PBEsol on HSE06 geometries predicts that the point defect Cu_Si in α-quartz SiO2 (charge +1, spin 2, about C2 symmetry, nucleus: O with 1 Si at 1.69 Å and 1 Cu at 1.98 Å, 1.98 Å from the atom with the most spin, mean of 2 alike) (remark: a lower, rearranged state exists) has an a_iso(¹⁷O) of -8.33 MHz, an axial component of the ¹⁷O hyperfine tensor, (A∥ − A_iso)/2 of -8.57 MHz, an electric quadrupole interaction constant eQV_zz/h of O-17 of -1.07 MHz and a N↑ − N↓ in the atom's Voronoi cell of 0.725 electrons.
r2SCAN on HSE06 geometries gives the C_O–V_O complex in α-Al2O3 (No. 167) (charge +1, spin 1/2, about C1 symmetry, nucleus: O with 4 Al at 1.86 to 1.99 Å, 2.67 Å from the atom with the most spin) (remark: in a test radical the isotropic part was over 25% off the all-electron value) an a_iso(¹⁷O) of -26.9 MHz and an axial component of the ¹⁷O hyperfine tensor, (A∥ − A_iso)/2 of -5.72 MHz.